- monoclinic Al₃As₂Ga₃P₄ [Cm, no. 8]: PET-MAD-S 1.6 (machine-learned potential) Hill shear modulus 44.99 GPa, Young's modulus (Voigt–Reuss–Hill average) 112.3 GPa, highest phonon frequency at q = 0 for the cell used in the calculation 430.8 cm⁻¹, mixing enthalpy with respect to Cm AlGaAs₂ and Cm AlGaP₂ 3.728 meV atom⁻¹